1. YSc3InN5 in R3m: SevenNet-0 (machine-learned potential) frequency of the lowest Γ-point optical mode (negative values denote imaginary frequencies) 87.01 cm⁻¹
2. AgIn in P-6m2, +2.25% uniaxial strain along [11-20]: r2SCAN meta-GGA frequency of the lowest Γ-point optical mode (negative values denote imaginary frequencies) 67.25 cm⁻¹
3. Ga₂InAs₂Sb in No. 44: r2SCAN meta-GGA frequency of the lowest Γ-point optical mode (negative values denote imaginary frequencies) 45.95 cm⁻¹
4. titanium monoselenide (TiSe) in No. 194: SevenNet-l3i5 (machine-learned potential) frequency of the lowest Γ-point optical mode (negative values denote imaginary frequencies) 152.0 cm⁻¹
5. platinum silicide (PtSi) in No. 129: DFT (PBE) frequency of the lowest Γ-point optical mode (negative values denote imaginary frequencies) 92.22 cm⁻¹
6. Ba₂CsAsBr₂ in No. 187, -0.75% (0001) biaxial strain: DFT (PBE) frequency of the lowest Γ-point optical mode (negative values denote imaginary frequencies) 28.94 cm⁻¹
7. SnCdLi₂S₄ in No. 121: PET-OMat-S+D3(BJ) (machine-learned potential) frequency of the lowest Γ-point optical mode (negative values denote imaginary frequencies) 69.80 cm⁻¹
8. ringwoodite (magnesium orthosilicate), shear strain of +1.8% between the [001] and [110] directions: r2SCAN+D4 frequency of the lowest Γ-point optical mode (negative values denote imaginary frequencies) 207.0 cm⁻¹
9. aluminum antimonide (AlSb) in No. 63, [010] axis strained uniaxially by -3%: DFT (PBEsol) frequency of the lowest Γ-point optical mode (negative values denote imaginary frequencies) 62.91 cm⁻¹
10. Al2AsSb in P4/mmm, at 2 GPa: PET-OMAD-S (machine-learned potential) frequency of the lowest Γ-point optical mode (negative values denote imaginary frequencies) -67.83 cm⁻¹
11. YIn7N8 in P4/mmm: PET-OMat-S (machine-learned potential) frequency of the lowest Γ-point optical mode (negative values denote imaginary frequencies) 58.23 cm⁻¹
12. chromium mononitride (CrN) in No. 187: SevenNet-l3i5 (machine-learned potential) frequency of the lowest Γ-point optical mode (negative values denote imaginary frequencies) 349.3 cm⁻¹
13. Pt₂ThSi₂ in No. 129, -3% (001) biaxial strain, out-of-plane dimension fixed: CHGNet 0.3.0 (machine-learned potential) frequency of the lowest Γ-point optical mode (negative values denote imaginary frequencies) 22.98 cm⁻¹
14. TaWS4, sheet, +1.5% uniaxial strain in its plane, at right angles to a shortest lattice vector, other dimensions held: MACE-MPA-0 (machine-learned potential) frequency of the lowest Γ-point optical mode (negative values denote imaginary frequencies) 83.20 cm⁻¹
15. Na₄PNBr₂ in No. 156: PET-MAD-S 1.6 (machine-learned potential) frequency of the lowest Γ-point optical mode (negative values denote imaginary frequencies) 44.51 cm⁻¹
16. ordered GaP₀.₅As₀.₅ in No. 156, external pressure of 3 GPa: DFT (PBEsol) frequency of the lowest Γ-point optical mode (negative values denote imaginary frequencies) 58.31 cm⁻¹
17. ordered In₀.₅Ga₀.₅P in No. 156, +4.5% (0001) biaxial strain: PET-OMat-S+D3(BJ) (machine-learned potential) frequency of the lowest Γ-point optical mode (negative values denote imaginary frequencies) 47.74 cm⁻¹
18. W₃NbS₇Se in No. 156: GFN1-xTB (tight binding) frequency of the lowest Γ-point optical mode (negative values denote imaginary frequencies) 12.20 cm⁻¹
19. AgCoZr₄ in No. 97: EAM (force field) frequency of the lowest Γ-point optical mode (negative values denote imaginary frequencies) 75.42 cm⁻¹
20. NbIr3 in Pm-3m: DFT (PBEsol) frequency of the lowest Γ-point optical mode (negative values denote imaginary frequencies) 140.0 cm⁻¹
21. alpha-molybdenum diboride, -3% (0001) biaxial strain, out-of-plane dimension fixed: BLYP frequency of the lowest Γ-point optical mode (negative values denote imaginary frequencies) 278.7 cm⁻¹
22. Ge7C in P3m1: PET-MAD-S 1.6 (machine-learned potential) frequency of the lowest Γ-point optical mode (negative values denote imaginary frequencies) 52.25 cm⁻¹
23. Al₄CuRu in No. 123: PET-OMAD-S (machine-learned potential) frequency of the lowest Γ-point optical mode (negative values denote imaginary frequencies) 113.0 cm⁻¹
24. NbLiNa₂O₄ in No. 187: SevenNet-l3i5 (machine-learned potential) frequency of the lowest Γ-point optical mode (negative values denote imaginary frequencies) -94.50 cm⁻¹